LuZnSn2 (space group P4/nmm, No. 129)
functional: r²SCAN
intraband plasma frequency Ωp: 5.6 eV
rms Fermi velocity √⟨v_F²⟩: 0.85 ×10⁶ m/s
electron–phonon coupling-weighted log-average phonon energy ħω_log: 6.5 meV
α²F(ω)/ω-weighted RMS phonon energy: 10 meV
EPC constant λ × second moment of the phonon energy ⟨ω²⟩: 73 meV²
λ-weighted median phonon energy: 8.0 meV

AuGa2 (space group Fm-3m, No. 225)
functional: r²SCAN
intraband plasma frequency Ωp: 7.7 eV
rms Fermi velocity √⟨v_F²⟩: 1.22 ×10⁶ m/s
electron–phonon coupling-weighted log-average phonon energy ħω_log: 8.8 meV
α²F(ω)/ω-weighted RMS phonon energy: 13 meV
EPC constant λ × second moment of the phonon energy ⟨ω²⟩: 96 meV²
λ-weighted median phonon energy: 9.1 meV